DFT results

Task: estimate the DFT (r2SCAN) result for Si-site Be in Pd<sub>2</sub>Si (P-62m, no. 189) (energetically preferred site among the inequivalent ones).
Answer: Bader charge of Be 1.44 e, magnetic moment of Be 0 μB, relaxation volume -3.5 Å³ and shortest Be-Pd distance 2.38 Å

Task: estimate the DFT (r2SCAN) result for Be on Ni's site in Ni2Si (Pnma) (the lowest of the inequivalent sites).
Answer: Bader charge of Be 1.57 e, magnetic moment of Be 0 μB, relaxation volume -1.0 Å³, shortest Be-Ni distance 2.30 Å and shortest Be-Si distance 2.43 Å

Task: estimate the DFT (r2SCAN) result for Be migration by the vacancy mechanism in NbSi2 (P6222) (on Si's site, paired with a vacancy of Si).
Answer: Bader charge of Be (at the transition state) 0.86 e, magnetic moment of Be (at the transition state) 0 μB, relaxation volume (at the transition state) -0.7 Å³, shortest Be-Si distance (at the transition state) 2.25 Å and shortest Be-Nb distance (at the transition state) 2.51 Å

Q: What does DFT (r2SCAN) give for interstitial Be diffusion in RhSi (Pnma, no. 62) (short axis b, intermediate axis a, long axis c)?
A: The Bader charge of Be (in the lowest state) is 1.60 e, the magnetic moment of Be (in the lowest state) is 0 μB, the relaxation volume (in the lowest state) is 7.1 Å³, the shortest Be-Si distance (in the lowest state) is 2.14 Å and the shortest Be-Rh distance (in the lowest state) is 2.29 Å.

Q: What does DFT (r2SCAN) give for Be diffusion by exchange with a vacancy in Nb (Im-3m, no. 229) (on the Nb sublattice, in a pair with one Nb vacancy)?
A: The Bader charge of Be (in the lowest state) is -0.20 e, the magnetic moment of Be (in the lowest state) is 0 μB, the relaxation volume (in the lowest state) is -16.6 Å³ and the shortest Be-Nb distance (in the lowest state) is 2.76 Å.

Q: What does DFT (r2SCAN) give for the F–vacancy complex (F<sub>O</sub>–Va<sub>O</sub>) in wurtzite BeO (P6<sub>3</sub>mc, no. 186) (q = -1) (remark: leaves out electrons in basins with no nucleus)?
A: The Bader charge of Be (one atom 3.1 Å from the defect's centre) is 1.22 e, the Bader charge of O (one atom 3.3 Å from the defect's centre) is -1.69 e, the Bader charge of O (mean over 2 atoms 3.4 Å from the defect's centre) is -1.72 e, the Bader charge of O (one atom 3.7 Å from the defect's centre) is -1.75 e, the Bader charge of Be (one atom 3.7 Å from the defect's centre) is 1.72 e and the Bader charge of O (mean over 2 atoms 3.8 Å from the defect's centre) is -1.72 e.